When a (12$\bar{3}$2) slab of rhombohedral AgAu$_6$Sc$_7$O$_{14}$ (R$\bar{3}$, no. 148) is calculated with r2SCAN, the IP is 5.13 eV.